DFT results

[WC] CaAl₂Si₂ (calcium aluminum silicide) in P6₃/mmc: computed energy band gap = 0.00 eV; vs measured: CaAl2Si2 (CaAl2Si2 type, P-3m1): band gap 0 eV (a metal, no gap)